DFT results

| Crystal | Space group | System | Functional | Remark | Eigenvalue of A(²⁹Si) closest to zero [MHz] | Intermediate-magnitude principal value of the ²⁹Si hyperfine tensor [MHz] | Largest-magnitude principal value of the ²⁹Si hyperfine tensor [MHz] |
|---|---|---|---|---|---|---|---|
| diamond cubic Si | Fd-3m, no. 227 | Au_Si-C_Si complex, charge -1, spin 1, about C3v symmetry, nucleus: Si with 4 Si at 2.36 Å, 7.69 Å from the atom with the most spin, mean of 6 alike | HSE06 | the isotropic part lacks core polarization | -3.07 | -3.17 | -5.81 |